- YF3(010), reaction Y* + F* + CH3OH(g) → Y(OCH3)* + HF(g) at a top Y atom (originally bonded to 8 F), 1.66 nm² cell: RPBE//r2SCAN+rVV10 (remark: not checked against measurements) ΔE of ligand uptake 0.80 eV
- aqueous cleavage of the Ge-O bond of GeH2(GeH3)-OH (a cluster model of germanium) by HF with H3O⁺, associative reaction path, 1 M etchant as a preformed complex, 3 added explicit waters: PBE0-D3(BJ)/SMD//B3LYP-D4 (remark: this method missed its lab check; no saddle was found, so a constrained structure stands in for it) Gibbs free energy of TS2 (Ge–O bond cleavage) relative to the separated reactants at 25 °C 16.2 kJ mol⁻¹
- gas-phase dissociative electron attachment e⁻ + GaMe2(dmp) → GaMe(dmp) + CH3⁻, dmp: 3-dimethylaminopropyl: ωB97M-V//ωB97X-D3(BJ) (remark: not checked against measurements) thermochemical reaction threshold ΔE(0 K) 3.30 eV
- gas-phase reaction MnCp(CO)2(PMe3) → MnCp(CO)2 + PMe3: a collision-limit estimate on CCSD(T)//PBE0-D3(BJ) (remark: not checked against measurements; a ground state's spin is unsure) log10 of an upper bound on the high-pressure rate constant in s⁻¹ at 200 °C -6.0, log10 of an upper bound on the high-pressure rate constant in s⁻¹ at 300 °C -1.3, log10 of an upper bound on the high-pressure rate constant in s⁻¹ at 400 °C 1.9
- clean Ru(0001), reaction Ru(chd)(CO)3 → Ru(chd)(CO)2* + CO* (Ru(chd)(CO)3 = tricarbonyl(1,3-cyclohexadiene)ruthenium) at a full inhibitor layer of acetic acid (bound by AcOH → C2H3O2* + ½ H2; 7.6 per nm²), A = 1.57 nm², P = 10 Pa: transition-state theory on rev-vdW-DF2//r2SCAN+rVV10 (remark: not checked against measurements; a surface atom is drawn up, over an unknown barrier; from a constrained structure, not a true saddle; the inhibitors move aside, over an unknown barrier; the top may be a constrained point on the way into the layer; with estimated vibrations) log10 of the surface reaction rate constant relative to the adsorbed state, k in s⁻¹, T = 250 °C -28.6
- elemental silicon, substitutional gadolinium: HSE06 hybrid DFT (remark: not converged with the cell's size; a charge may not be stable; not checked against measurements) zero-phonon line for hole capture in charge state -1 0.62 eV
- Al(C2H5)F* → AlF* + C2H5* on Al/Ir-terminated IrAl(110): r2SCAN+rVV10//rev-vdW-DF2 (remark: the same calculation in rev-vdW-DF2 missed its lab check) activation energy (Ea) relative to the adsorbed reactant state 0.72 eV
- clean W(110), reaction [C4H7O]* + Hf(NMe2)4 → NMe2* + [C4H7O]Hf(NMe2)3* (Hf(NMe2)4 = tetrakis(dimethylamido)hafnium) at a full inhibitor layer of butanal (bound by butanal → C4H7O* + ½ H2; 4.0 per nm²), 1.48 nm² periodic slab model: r2SCAN+rVV10 (remark: not checked against measurements; from a constrained structure, not a true saddle) apparent activation energy relative to the separated reactants 3.04 eV, Ea from the adsorbed state 3.75 eV
- gas-phase reaction BH3(OH2) → BH3 + H2O: a collision-limit estimate on ωB97M(2)//PBE0-D3(BJ) (remark: not checked against measurements) log10 of an upper bound on the high-pressure rate constant in s⁻¹ at 200 °C 11.1, log10 of an upper bound on the high-pressure rate constant in s⁻¹ at 300 °C 12.0, log10 of an upper bound on the high-pressure rate constant in s⁻¹ at 400 °C 12.6
- AlN in the flat-layer P6_3/mmc-type hexagonal structure (planarity imposed), with Mg on 8.33% and Ta on 4.17% of cation sites, zero stress, one Al42Mg4Ta2N48 special quasirandom structure (SQS): r2SCAN+rVV10 cell volume normalised by the number of cation sites 19.98 Å³, c/a 1.253
- clean NiAl(110), reaction Hf(NMe2)4 → Hf(NMe2)3* + NMe2* (Hf(NMe2)4 = tetrakis(dimethylamido)hafnium) at a full inhibitor layer of aniline (bound by aniline → C6H6N* + ½ H2; 4.3 per nm²), 0.92 nm² periodic slab model: rev-vdW-DF2//r2SCAN+rVV10 (remark: not checked against measurements; from a constrained structure, not a true saddle; its electronic state is in doubt; the inhibitors move aside, over an unknown barrier) apparent activation energy relative to the separated reactants 4.26 eV, Ea from the adsorbed state 4.94 eV, change in transition-state energy on inhibition, inhibited minus uninhibited, most favourable site on each surface 5.67 eV
- GaEt3 adsorbed on hydroxylated anatase TiO2(001), with 4.7 terminal OH per nm², coverage 0.78 per nm², intact: r2SCAN+rVV10 (remark: the real surface's reconstruction is left out) deformation energy of the substrate 0.17 eV, deformation energy of the adsorbate 0.18 eV, interaction energy (E_int) of the distorted fragments, adsorbate and surface -1.38 eV, non-local dispersion part of the adsorption energy -0.45 eV
- perovskite-phase SrHfO3 with 1 yttrium substituted for hafnium and 1 hydrogen interstitial for every 8 formula units, most stable configuration found, fully relaxed cell, P1 symmetry: r2SCAN+rVV10 (remark: not checked against measurements) effective number of nearest neighbors around Hf 5.9, greatest distance of any Hf atom from its ideal site 0.09 angstrom, mean bond distance around Y 2.215 angstrom, shortest nearest-neighbour bond length at Y sites 2.185 angstrom, effective number of nearest neighbors around Y 5.9, greatest distance of any Y atom from its ideal site 0.02 angstrom
- gaseous Ru(allyl)Br(CO)2, name: (allyl)bromodicarbonylruthenium: ωB97M-V//ωB97X-D3(BJ) (remark: not checked against measurements) vertical ionisation energy (VIE) 8.40 eV, adiabatic IP 8.07 eV, vertical electron affinity EA_v 1.39 eV, adiabatic electron affinity (EA_a) 2.00 eV, vertical electron detachment energy of the anion 2.52 eV
- p(2×1)-O/Mo(110) (0.5 ML, threefold hollow), N atom (bonded to 2 C and Zr; one of 2 alike) of intact adsorbed Zr(NMe2)4, adsorbate coverage of 0.89 per nm²: r2SCAN on r2SCAN+rVV10 geometries (remark: partly dissociated, with a bond stretched by over 18%; the hole is probably overscreened in this small cell) Bader atomic charge q(N) in the core-hole final state, hole charge counted -1.20 e, adsorbate Bader electron gain in the core-hole state (overstates charge transfer) 0.50
- CCCC adsorbed on the Ni/Si-terminated NiSi(111) surface: rev-vdW-DF2 adsorbate net charge from Bader charge analysis -3.67 e, adsorbate-induced work function change, one adsorbate per 1.16 nm² 0.12 eV, highest-frequency harmonic mode of the adsorbate 1323 cm⁻¹